Calculated properties

When an In atom (with a share of the trapped electrons; neighbours O at 2.11, 2.11 and 2.17 Å; nearest metal Ga at 2.68 Å; 1.59 Å from the defect) at an O vacancy (charge 0; the missing O was bonded to 1 In and 2 Ga; nearest metals In at 1.6 Å, Ga at 1.6 Å, Ga at 2.5 Å, Ga at 3.3 Å and Ga at 3.6 Å) in a-InGaZnO₄ (low density, 4.75 g/cc) is calculated with HSE06 ΔSCF on r2SCAN geometries (remark: not checked against measurements; a learned potential made the glass; includes a lasting rearrangement of the glass), the In 3d XPS binding energy shift vs. the mean over In atoms in the defect-free film is -0.53 eV.